| crystal | space group | case | theory | result |
|---|---|---|---|---|
| orthorhombic C$_3$GdNa$_3$O$_9$ | Ama2, #40 | evaluated at temperature T = 300 K | DFT (r2SCAN) | frequency below which heat is carried in 100 nm grains (50%) 56 cm-1; frequency below which heat is carried in 100 nm grains (90%) 164 cm-1 |
| cubic Cu$_3$Fe$_4$O$_{12}$Tb | Im$\bar{3}$, #204 | evaluated at temperature T = 300 K | r2SCAN+U | frequency below which heat is carried in 100 nm grains (50%) 122 cm-1; frequency below which heat is carried in 100 nm grains (90%) 374 cm-1 |
| monoclinic K$_2$LiO$_4$V | C2/m, #12 | evaluated at temperature T = 300 K | DFT (r2SCAN) | frequency below which heat is carried in 100 nm grains (90%) 204 cm-1 |
| monoclinic KO$_8$S$_2$V | C2/m, #12 | evaluated at temperature T = 300 K | r2SCAN+U | frequency below which heat is carried in 100 nm grains (50%) 104 cm-1 |
| cubic Cu$_7$O$_{12}$Y | Im$\bar{3}$, #204 | evaluated at temperature T = 300 K | DFT (r2SCAN) | frequency below which heat is carried in 100 nm grains (50%) 96 cm-1; frequency below which heat is carried in 100 nm grains (90%) 276 cm-1 |
| monoclinic LuNbO$_4$ | C2/m, #12 | evaluated at temperature T = 300 K | DFT (r2SCAN) | frequency below which heat is carried in 100 nm grains (50%) 89 cm-1; frequency below which heat is carried in 100 nm grains (90%) 398 cm-1 |
| anhydrite (CaO$_4$S) | - | evaluated at temperature T = 600 K | DFT (r2SCAN) | frequency below which heat is carried in 100 nm grains (50%) 98 cm-1 |
| C16H6O10Ti2 | I4122 | at 300 K | r2SCAN+rVV10 | frequency below which heat is carried in 100 nm grains (90%) 420 cm-1 |
| triclinic CsO$_2$PS | P$\bar{1}$, #2 | evaluated at temperature T = 300 K | r2SCAN+rVV10 | frequency below which heat is carried in 100 nm grains (90%) 423 cm-1 |
| Cd3Al2Si3O12 | Ia-3d | at 600 K | DFT (r2SCAN) | frequency below which heat is carried in 100 nm grains (50%) 58 cm-1; frequency below which heat is carried in 100 nm grains (90%) 383 cm-1 |
| trigonal BiO$_6$SbTi | P$\bar{3}$1c, #163 | evaluated at temperature T = 300 K | DFT (r2SCAN) | frequency below which heat is carried in 100 nm grains (50%) 97 cm-1; frequency below which heat is carried in 100 nm grains (90%) 379 cm-1 |
| monoclinic MnO$_{12}$V$_4$ | C2, #5 | evaluated at temperature T = 300 K | r2SCAN+U | frequency below which heat is carried in 100 nm grains (50%) 66 cm-1 |
| RbCr(SO4)2 | P-3 | at 600 K | r2SCAN+U | frequency below which heat is carried in 100 nm grains (50%) 110 cm-1; frequency below which heat is carried in 100 nm grains (90%) 1131 cm-1 |
| monoclinic CuO$_{12}$P$_2$Rb$_2$V$_2$ | P2$_1$/c, #14 | evaluated at temperature T = 300 K | DFT (r2SCAN) | frequency below which heat is carried in 100 nm grains (50%) 80 cm-1 |
| monoclinic O$_8$PdS$_2$ | C2/m, #12 | evaluated at temperature T = 600 K | r2SCAN+rVV10 | frequency below which heat is carried in 100 nm grains (90%) 355 cm-1 |
| rhombohedral BBe$_2$FO$_3$ | R$\bar{3}$c, #167 | evaluated at temperature T = 300 K | DFT (r2SCAN) | frequency below which heat is carried in 100 nm grains (50%) 205 cm-1; frequency below which heat is carried in 100 nm grains (90%) 557 cm-1 |
| gillespite II (BaFeO$_{10}$Si$_4$) | - | evaluated at temperature T = 300 K | r2SCAN+U | frequency below which heat is carried in 100 nm grains (50%) 124 cm-1; frequency below which heat is carried in 100 nm grains (90%) 536 cm-1 |
| orthorhombic GeO$_2$ | Ama2, #40 | evaluated at temperature T = 300 K | DFT (r2SCAN) | frequency below which heat is carried in 100 nm grains (90%) 199 cm-1 |
| quadruple perovskite CaCu$_3$Mn$_4$O$_{12}$ | Im$\bar{3}$, #204 | evaluated at temperature T = 600 K | r2SCAN+U | frequency below which heat is carried in 100 nm grains (50%) 111 cm-1; frequency below which heat is carried in 100 nm grains (90%) 303 cm-1 |
| GaPO4 | C2221 | at 300 K | DFT (r2SCAN) | frequency below which heat is carried in 100 nm grains (50%) 69 cm-1; frequency below which heat is carried in 100 nm grains (90%) 141 cm-1 |
| Zn4B6O12Se | I-43m | at 600 K | DFT (r2SCAN) | frequency below which heat is carried in 100 nm grains (50%) 94 cm-1; frequency below which heat is carried in 100 nm grains (90%) 652 cm-1 |
| orthorhombic AgO$_6$P$_2$ | Cmcm, #63 | evaluated at temperature T = 600 K | DFT (r2SCAN) | frequency below which heat is carried in 100 nm grains (50%) 138 cm-1; frequency below which heat is carried in 100 nm grains (90%) 550 cm-1 |
| CdSO4·H2O | P21/c | at 300 K | DFT (r2SCAN) | frequency below which heat is carried in 100 nm grains (90%) 117 cm-1 |
| Cs2NiFe(CN)6 | Fm-3m | at 300 K | DFT (r2SCAN) | frequency below which heat is carried in 100 nm grains (90%) 236 cm-1 |